- amorphous oxide of In and Zn in the atomic ratio 5:1, O atom (bonded to 3 In and 1 Zn; 3.14 Å from the defect) at an O vacancy (charge +2; the missing O was bonded to 4 In and 1 Zn; nearest metals Zn at 2.2 Å, In at 2.5 Å, In at 2.6 Å, In at 2.7 Å and In at 2.8 Å): DFT-r2SCAN (remark: such values missed their lab check; a learned potential made the glass) quadrupole coupling C_Q of ¹⁷O 2.89 MHz, field-gradient asymmetry η 0.72
- AgO [P42/mmc]: PBEsol + Boltzmann transport with electron-phonon scattering (remark: the same calculation in r2SCAN missed its lab check on Hall coefficients for a constant mean free path) ordinary weak-field Hall coefficient at 295 K (negative if electron-like) (field along a) -2.01 ×10⁻¹⁰ m³/C, ordinary weak-field Hall coefficient at 295 K (negative if electron-like) (field along c) 1.05 ×10⁻¹⁰ m³/C, ordinary weak-field Hall coefficient at 295 K (negative if electron-like) (averaged over directions) -0.988 ×10⁻¹⁰ m³/C, phonon-limited Hall mobility at 295 K (from the means over directions) 1.3 cm²/(V s)
- rutile TiO2 with 1 Ti replaced by Al and 1 by Ta in a supercell of 8 formula units, lowest-energy configuration found, (110) film coherently strained to IrO2, space group Cm, ideal rutile axes with a ≤ b, single domain at 0 K and constant strain: DFT (LDA) (remark: the same calculation in r2SCAN+rVV10 missed its lab check; for one orientation of the dopants; seems to include a switch that may be irreversible; the cell is polar, so this may be a frozen ferroelectric's response; undoped rutile TiO2 comes out much too soft) permittivity between fields of ±1 MV/cm (normal to the film) 183, polarization induced by 1 MV/cm (normal to the film, in the stiffer sense) 7.97 μC/cm², energy density stored at 1 MV/cm (normal to the film, in the stiffer sense) 3.97 J/cm³
- bare Ge(100), with buckled dimers (p(2×2)), surface Ge atom (bonded to 4 Ge, and to Hf of the adsorbate; 1.7 Å below the adsorbate-free surface's top heavy atom) beside the adsorbed product of the step HfCl4 → HfCl3* + Cl*, coverage 0.78 per nm²: r2SCAN ΔSCF on r2SCAN+rVV10 geometries (remark: its lab check passed, but had no case like this; a 3p hole stands in for the 3d one; the product may have lower forms) core-level Ge 3d5/2 binding energy (from the vacuum level of the adsorbate-free surface, calibrated to one measured line) 33.80 eV, core-level Ge 3d5/2 binding-energy shift (relative to the substrate's own line) 0.00 eV, initial-state part of the Ge 3d5/2 shift (relative to the substrate's own line) 0.05 eV, final-state (screening) part of the Ge 3d5/2 shift (relative to the substrate's own line) -0.05 eV
- HfZrO4 [Pc], vacancy of O, on the O site with 2 Hf + 1 Zr neighbours at a mean 2.11 Å, net spin 0 μB at charge +2 and 1 μB at charge +1: DFT-HSE06 (remark: the host also self-traps holes; such energies were too low in their lab check) vertical emission energy if radiative (hole capture at charge +1) 2.59 eV, vertical photoionization energy (hole release from charge +2) 4.93 eV
- CH3CH2CH2 adsorbate on a Ni/Si-terminated NiSi(010) slab (bulk axes b < a < c): RPBE//rev-vdW-DF2 (remark: the same calculation in rev-vdW-DF2 missed its lab check) formation energy (against CH4(g) and H2(g)) 1.92 eV
- rhombohedral (R3m) InGaZnO4 in which 6.25% of the In is replaced by Al ([Al] = 7.7×10²⁰ cm⁻³), crystalline, Ga and Zn in distinct layers, ordered neutral dopants, lattice constants fixed at pristine r2SCAN values, SOC neglected: DFT-r2SCAN (remark: the same calculation in HSE06 missed its lab check) computed change in the band gap on doping (between the host-like band edges) 0.005 eV
- Al(C2H5)3_ads → Al(C2H5)2_ads + C2H5_ads on the Al/Sc-terminated (111) face of Al3Sc (areal density of preadsorbed Sc = 10.3 nm⁻²), slab area 1.16 × 10⁻¹⁴ cm² per cell: r2SCAN+rVV10//rev-vdW-DF2 (remark: the same calculation in rev-vdW-DF2 missed its lab check on clean surfaces' barriers; the saddle has no imaginary mode on a rigid slab; the surface itself rearranges; the program warned about an electronic state) energy of the transition state relative to the gas-phase reactant -2.60 eV, energy of the transition state less that on the clean surface, both relative to the gas -1.26 eV
- adsorbed NO layer on the Si-terminated (210) surface of HfSi (lattice constants b < c < a), slab area 1.07 × 10⁻¹⁴ cm² per cell: rev-vdW-DF2 (remark: not checked against measurements; at best metastable in rev-vdW-DF2; lies above a mixture of thinner and denser layers in rev-vdW-DF2) mean adsorption energy per adsorbate (negative if bound) (6.5 per nm²) -2.74 eV
- gas-phase reaction SiH2Me2 → SiH2Me + Me: a collision-limit estimate on CCSD(T)//PBE0-D3(BJ) (remark: not checked against measurements) log10 of an upper bound on the high-pressure rate constant in s⁻¹ (200 °C) -22.5, log10 of an upper bound on the high-pressure rate constant in s⁻¹ (300 °C) -15.3, log10 of an upper bound on the high-pressure rate constant in s⁻¹ (400 °C) -10.3
- orthorhombic TiSi2 [Fddd, No. 70], Ti excess of 0.2 at.%, cell axes labeled in order of increasing length: r2SCAN + transition-state theory with r2SCAN vibrations (remark: this method missed its lab check on diffusion in compounds; leaves out a mechanism that could be faster; a lower path may exist) Arrhenius activation energy at 300 °C of the net-transport (not tracer) diffusivity of whole formula units (along b) 3.35 eV, log10 of the net-transport (not tracer) diffusivity of whole formula units in cm²/s at 100 °C (along b) -45.8, log10 of the net-transport (not tracer) diffusivity of whole formula units in cm²/s at 300 °C (along b) -30.0, log10 of the net-transport (not tracer) diffusivity of whole formula units in cm²/s at 400 °C (along b) -25.6, prefactor of the net-transport (not tracer) diffusivity of whole formula units (along b) 0.3 cm²/s, activation volume of the net-transport (not tracer) diffusivity of whole formula units (along b) 0.60 atomic volumes
- the reaction NH2NH* → NH2* + NH* on Mo(111): RPBE//rev-vdW-DF2 activation barrier from the adsorbed reactant 0.34 eV
- O3* → O2* + O* on Rh(111): RPBE//rev-vdW-DF2 (remark: it probably has a faster way to split; no saddle, as the path falls straight to the products; a reactant or product has no intact minimum) energy of the proposed path's top relative to the gas-phase reactant -1.76 eV
- the reaction CH3C(O)CHCCHCH* + O* → CH3C(O)CHCCHC* + OH* on Ir(111): r2SCAN+rVV10//rev-vdW-DF2 (remark: not checked against measurements) reaction energy (each species adsorbed separately) 0.30 eV
- non-crystalline SiOCN with 11 atom % H (represented by Si40O40N18C10H14), one Kr atom, bottleneck in one cell, ring of 8 Si + 1 C + 2 N + 5 O, center 2.12 Å from the closest atom of the pristine glass, closest contact d(Kr–H) = 2.40 Å: transition-state theory on r2SCAN+rVV10 (remark: not checked against measurements; the glass is a bond-switching model; uncertain by an order of magnitude or more; a real film may be far more permeable) log10 of the permeability in mol/(m s Pa) (that cell's, dilute gas, 200 °C) -23.4, log10 of the permeability in mol/(m s Pa) (that cell's, dilute gas, 400 °C) -20.7
- a-InGaZnO4 (6.9 OH/nm²), Ru atom (in a molecule with no bond to the surface; bonded to 10 C) of intact adsorbed Ru(EtCp)2, surface concentration Γ = 0.86 nm⁻²: PBEsol ΔSCF on r2SCAN+rVV10 geometries (remark: its lab check passed, but had no case like this; one small patch, and a learned potential made the glass; the surface is metastable, as it has a lower form; its calibration, in a metal, may not carry over; less sure for a transition metal in a compound) core-level Ru 3d5/2 binding energy (from the vacuum level of the adsorbate-free surface, calibrated to one measured line) 285.05 eV